Simulation summary

When CaRuCdH6 (Cm) is calculated with PBEsol, the static ε_r is 20. When α-Ge3N4 (biaxially strained by +3.6% in the (11-20) plane) is calculated with r²SCAN, the static ε_r is 10. Experiment gives Ge3N4 (phase not stated) a static permittivity of 6.5 (film). When SnHfCa2O6 (C2/m, monoclinic) is calculated with r²SCAN, the static ε_r is 31. We ran r²SCAN+D3(BJ)-ATM on wurtzite BeO (P63mc) (+4.5% shear strain between [1-100] and [11-20]) and found that its static ε_r is 7. As measured, unstrained BeO (P63mc) has a static permittivity of 6.6. When NaKRbAs (F-43m, cubic) is calculated with PBEsol (remark: doubtful), the static ε_r is 19. When In2MgSe2S2 (P1, triclinic) is calculated with PBEsol, the static ε_r is 9. When Mg3BeSeTeS2 (Cm, monoclinic) (uniaxial ε_[010] = +1.6%, ε_⊥ = 0) is calculated with r²SCAN, the static ε_r is 7. When BaHOCl (P63mc, hexagonal) (with the lattice vectors of BaHOBr) is calculated with SG4, the static ε_r is 8. When InNaCs2Br2Cl4 (I4/mmm, tetragonal) is calculated with PBEsol, the static ε_r is 11. We ran r²SCAN+D3(BJ) on SnCd3Se4 (I-42m, tetragonal) and found that its static ε_r is 14. We ran PBEsol on AlKSiO4 (I-4, tetragonal) and found that its static ε_r is 6. When MgLi2I4 (Cmmm, orthorhombic) is calculated with r²SCAN, the static ε_r is 12. When Ga2MgS3Se (P1, triclinic) is calculated with PBEsol, the static ε_r is 9. We ran r²SCAN+D3(BJ) on ordered BaSe0.75Te0.25 (I4/mmm, tetragonal) and found that its static ε_r is 13. We ran PBEsol on BeCd2ZnSe4 (R3m) (remark: doubtful) and found that its static ε_r is 11. When SnIn2TeO8 (Cmmm, orthorhombic) is calculated with PBEsol (remark: doubtful), the static ε_r is 13.